Computed values

amorphous HfO2 film surface with an areal OH density of 6.7/nm², reaction O-H* + LaCp3 → O-La(C5H5)2* + CpH (LaCp3 = tris(cyclopentadienyl)lanthanum) at a full inhibitor layer of (dimethylamino)trimethylsilane (bound by SiMe3(NMe2) + H* → SiC3H9* + C2H7N; 2.5 per nm²), 1.19 nm² supercell | HSE06-D3(BJ)//r2SCAN+rVV10 (remark: not checked against measurements; one patch of a glass that a learned potential made) | transition-state energy relative to the separated reactants: 1.02 eV | energy barrier with respect to the adsorbed state: 2.26 eV | increase in TS energy caused by the inhibitor, relative to the uninhibited surface, each at its best site: 2.36 eV | adsorbed-product state energy with respect to the isolated reactants: 0.62 eV | energy of the separated products relative to the separated reactants: -0.30 eV
bare TiN(100), RuO4 adsorbed on a full inhibitor layer of 1-hexyne (bound by BuCCH → C6H9* + ½ H2; 5.6 per nm²), less one molecule per cell,, 1.78 nm² cell | transition-state theory on optB88-vdW//r2SCAN+rVV10 (remark: not checked against measurements; its electronic state is in doubt; the adsorbed precursor is ionized, so this holds only at about one per cell; with estimated vibrations) | activation energy for molecular desorption from the Arrhenius equation at 250 °C: 0.93 eV | base-10 logarithm of the rate constant for desorption of the intact molecule in s⁻¹ at 150 °C: 4.3 | base-10 logarithm of the rate constant for desorption of the intact molecule in s⁻¹ at 250 °C: 6.4 | base-10 logarithm of the rate constant for desorption of the intact molecule in s⁻¹ at 350 °C: 7.8
Cu(111) (clean surface), reaction HfCl4 → HfCl3* + Cl* at a full inhibitor layer of benzoic acid (bound by PhCOOH → C7H5O2* + ½ H2; 5.4 per nm²), 1.48 nm² supercell, gas pressure 10 Pa | transition-state theory on r2SCAN+rVV10 (remark: not checked against measurements; an inhibitor lifts off the surface, over an unknown barrier; from a constrained structure, not a true saddle; includes a rearrangement of the surface; the inhibitors move aside, over an unknown barrier; the top may be a constrained point on the way into the layer; with estimated vibrations) | log₁₀ of the net reaction rate per surface site (s⁻¹) at 150 °C, side reactions ignored: -24.9 | log₁₀ of the net reaction rate per surface site (s⁻¹) at 250 °C, side reactions ignored: -19.9 | log₁₀ of the net reaction rate per surface site (s⁻¹) at 350 °C, side reactions ignored: -16.5
Ru(0001) (clean surface), reaction Ru(acac)3 → C15H20O6Ru* + H* (by C-H scission; Ru(acac)3 = tris(acetylacetonato)ruthenium) at a full inhibitor layer of butanethiol (bound by BuSH → C4H9S* + ½ H2; 5.7 per nm²), 1.57 nm² supercell | optB88-vdW//r2SCAN+rVV10 (remark: not checked against measurements; a surface atom is drawn up, over an unknown barrier; from a constrained structure, not a true saddle) | transition-state energy relative to the separated reactants: 2.99 eV | energy barrier with respect to the adsorbed state: 4.02 eV | increase in TS energy caused by the inhibitor, relative to the uninhibited surface, each at its best site: 5.71 eV
amorphous SiO2 with 4.1 OH per nm², tetrakis(dimethylamido)hafnium adsorbed on a full inhibitor layer of (dimethylamino)dimethyl(octyl)silane (bound by SiMe2(nOct)(NMe2) + H* → SiC10H23* + C2H7N; 2.8 per nm²), 1.45 nm² cell | transition-state theory on rev-vdW-DF2//r2SCAN+rVV10 (remark: not checked against measurements; one patch of a glass that a learned potential made; the slab has a lower form; with estimated vibrations) | activation energy for molecular desorption from the Arrhenius equation at 250 °C: 0.77 eV | base-10 logarithm of the rate constant for desorption of the intact molecule in s⁻¹ at 150 °C: 9.9 | base-10 logarithm of the rate constant for desorption of the intact molecule in s⁻¹ at 250 °C: 11.7 | base-10 logarithm of the rate constant for desorption of the intact molecule in s⁻¹ at 350 °C: 12.9